orthorhombic scandium lead niobium oxide (ScPb2NbO6) (Pmm2), (010) biaxial strain, ε_∥ = -3%, ε_⊥ = 0 by PBE → m_h* (harmonic average over directions) 0.436 m0
rhombohedral scandium yttrium aluminum nitride (Sc2Y2AlN5) (R3m) by r2SCAN+rVV10 → m_h* (harmonic average over directions) 0.419 m0